Calculated properties

When Ta(110) with one Ta atom 2.2 Å below the surface replaced by Pd is calculated with rev-vdW-DF2, the height of Pd above the clean surface's top atoms is -2.32 Å, the displacement of Pd from the lattice site is 0.08 Å, the distance from Pd to the nearest Ta is 2.81 Å, the Bader charge of Pd is -1.12 e and the largest displacement of a host atom is 0.04 Å.